{"formula": "Ca4AuBiO", "sg": "I4mm", "xc": "r2SCAN+rVV10", "number of electrons in occupied 5d states per Au atom": 9.9, "centre of gravity of the occupied Au 5d states with respect to the Fermi energy [eV]": -4.84, "number of electrons in occupied 6s states per Bi atom": 1.8, "centre of gravity of the occupied Bi 6s states with respect to the Fermi energy [eV]": -10.94, "number of electrons in occupied 6p states per Bi atom": 4.9, "centre of gravity of the occupied Bi 6p states with respect to the Fermi energy [eV]": -2.34}
{"formula": "Ag2(NH3)4SO4", "sg": "P-421c", "xc": "r2SCAN+rVV10", "number of electrons in occupied 1s states per H atom": 0.4, "hydrogen 1s band centre (filled states only, valence band top at zero) [eV]": -7.51, "number of electrons in occupied 3p states per S atom": 1.2, "sulfur 3p band centre (filled states only, valence band top at zero) [eV]": -7.08}